InScSe₂ in R3̄m was studied in HSE06, where its calculated lowest direct bandgap equals 1.52 eV.
SnZnP₂O₇ in P1̄ was studied in Boltzmann equation in r2SCAN, where its off-diagonal fraction κ_OD/κ_L at 300 K (BTE, r2SCAN) equals 22.01 %, its κ_L,max/κ_L,min (r2SCAN, 300 K) equals 2, its lowest directional κ_L at 300 K (r2SCAN) equals 1.07 W/mK, its average frequency-normalised phonon broadening at 300 K at the r2SCAN level equals 3.8 % and its BTE-calculated mean phonon thermal conductivity κ_ph at 300 K using the r²SCAN functional equals 1.48 W/mK.
Within Boltzmann equation in r2SCAN+U, V3O7 in C2/c is found to have a wave-like tunneling fraction of the lattice thermal conductivity at 300 K from the Boltzmann transport equation with r2SCAN+U of 22.17 % and a mean relative phonon linewidth at 300 K (BTE, r2SCAN+U) of 2.67 %.
Ti₄SiN₃ in P6₃/mmc was studied in anisotropic Eliashberg theory in r2SCAN, where its superconducting transition temperature from anisotropic Eliashberg theory in r2SCAN, including any correction for spin-orbit coupling equals 7.1 K.
AuZnAgSiTe₄ in I4̄ (temperature: 300, bands: hse06, carriers: electrons, doping: 19) was studied in AMSET without the carriers' screening of phonons (r2SCAN's bands fitted to HSE06's, with spin-orbit coupling), where its AMSET electron drift mobility at T = 300 K equals 830 cm²/Vs, its AMSET electron mobility along the second-best axis at 300 K equals 786 cm²/Vs, its relative contribution of polar optical phonons to electron scattering in the pure crystal at 300 K equals 94 %, its inverse electron lifetime due to polar phonons in the impurity-free crystal at 300 K equals 16.4 per ps, its μ_n from AMSET at 300 K and 10¹⁹ electrons/cm³ equals 347 cm²/Vs and its σ (AMSET, n_e = 10¹⁹ cm⁻³, T = 300 K) equals 556 S/cm.
Within r2SCAN, quasi-harmonic to first order, MgGe₂Br₆ in Pa3̄ is found to have a mode-averaged Grüneisen parameter at 300 K calculated with the r²SCAN functional of 0.81 and a constant-volume thermal pressure coefficient at 300 K from the r2SCAN functional of 0.95 MPa/K.
In experiments on MnTe (P63/mmc), the smallest direct gap is 1.3 eV (NiAs type, approximate). alpha-manganese telluride in P6₃/mmc was studied in HSE06, where its calculated lowest direct bandgap equals 2.17 eV.
Within HSE06, SnB₄S₇ in Pmn2₁ is found to have a 300 K lattice thermal conductivity (LTC) along a from the Peierls–Boltzmann equation using HSE06 of 3.30 W/mK, a lattice thermal conductivity along the b axis at 300 K from the Boltzmann transport equation with HSE06 of 5.53 W/mK, a κ_L along c at 300 K (HSE06, phonon BTE) of 5.62 W/mK, a HSE06 BTE mean free path Λ_50 at 50% thermal conductivity accumulation at 300 K of 69.6 nm, a directionally averaged lattice thermal conductivity κ_L of the isotopically pure crystal at 300 K from the HSE06 phonon BTE of 4.95 W/mK and a proportion of heat-carrying phonon scattering due to 4-phonon interactions at 300 K (Peierls-Boltzmann equation, HSE06 hybrid functional) of 7.5 %.
Within G₀W₀@r2SCAN, ordered Mg₀.₂₅Zn₀.₇₅Au in R3 is found to have a G0W0 electron lifetime at 2 eV of 19.5 fs, an inelastic mean free path of electrons at 2 eV from one-shot GW of 15.4 nm, an inelastic mean free path of electrons at 5 eV from one-shot GW of 4.1 nm, a G0W0 hole lifetime at 2 eV of 12.3 fs and a hole IMFP at 2 eV (G0W0) of 10.9 nm.
AlMg in Pmma was studied in r2SCAN, where its magnetic moment equals 0.00 μB per atom.
Within r2SCAN, the (3 3 1) surface plane of Heusler SnFeCo₂ is found to have a surface energy per unit area of 1.90 J m-2.
KTe₂ in Immm was studied in r2SCAN+rVV10, where its formation energy equals -0.67 eV per atom.
Al₅CoTe₃O₁₈ in P321 was studied in r2SCAN, where its magnetic moment equals 0.00 μB per atom.
rock-salt titanium nitride was studied in a calculation of the electrons' pair interaction (RPA screening on LDA's bands), where its Coulomb parameter μ equals 0.26.
Within r2SCAN+rVV10, the (10-12) surface of Ag2Mg5Cd3I18 in P321 is found to have a surface energy per unit area of 0.21 J m-2.
Within r2SCAN, Bi₁₂SnGa₄Zn₆Cs₄ in I4̄3m is found to have a magnetic moment of 0.00 μB per atom.